First-principles data

Calculations on the ligand transfer Cl* + SiI(CH3)3 → I* + SiCl(CH3)3, which hands I to a top Hf atom (originally bonded to 4 O and 3 Cl) on m-HfO2(-111) chlorinated to 9.2 Cl per nm² (1.31 nm² cell) with RPBE//r²SCAN+rVV10 (remark: r2SCAN+rVV10 missed its lab check on barriers; a lower path may exist; includes a rearrangement after desorption; includes the strain of a crowded layer) yield an effective barrier including desorption, defined as the largest rise from any state to a later state of 2.94 eV.
Calculations on the etch step (*O)3Si(OH) + HF(g) → (*O)2SiF(OH) + *OH (HF breaking the Si-O back bond) on amorphous SiO2 with 1.4 free OH per nm² (at the Si that starts bonded to O at 1.62, O at 1.63, O at 1.65 and O at 1.66 Å, whose 1.66 Å bond breaks, 1.45 nm² cell) with HSE06-D3(BJ)//r²SCAN+rVV10 with a ωB97M-V cluster correction (remark: not checked against measurements; one patch of a glass that a learned potential made; one site of one small amorphous model; the surface is metastable, as it has a lower form) yield an E_ads of the reactant (negative if bound) of -0.40 eV.
Calculations on an N atom (in a molecule with no bond to the surface; bonded to 2 C and Zr; accepting an H bond from O; one of 3 alike) of intact adsorbed ZrCp(NMe2)3 on hydroxylated (0001) surface of α-Al2O3 with a bridging OH density of 15.3 nm⁻² (coverage 0.73 per nm²) with PBEsol ΔSCF on r²SCAN+rVV10 geometries (remark: its lab check passed, but had no case like this) yield an EB(N 1s) (adsorbate-free surface E_vac = 0, calibrated to one experimental line) of 402.01 eV.